First-principles data

| Formula | System | Method | Remark | Initial-state O 1s core-level binding energy shift relative to the O average in the defect-free film [eV] | Initial-state ΔBE(O 1s) vs. the same atom without the defect [eV] |
|---|---|---|---|---|---|
| am-InGaZnO₄ | O atom (bonded to 2 Ga and 1 Zn; 3.72 Å from the defect) at interstitial H (charge -1; as a hydroxyl; nearest metals Ga at 2.5 Å, In at 2.6 Å, Zn at 2.8 Å, Zn at 2.9 Å and In at 3.1 Å) | r²SCAN | not checked against measurements; a learned potential made the glass; it may ionize in a larger cell; metals trap two of the electrons, and in HSE06 such forms are almost never as stable as charge +1; without the cell's charged background, about 0.2 eV higher per unit of positive charge; with the core hole its sign may differ | 0.02 | -0.02 |